Simulation summary

compound; symmetry; method; density of electronic states g(E) within roughly 0.2 eV on either side of the Fermi level [states/eV per atom]
B3V2Zr2; C2/m; OFR2; 0.629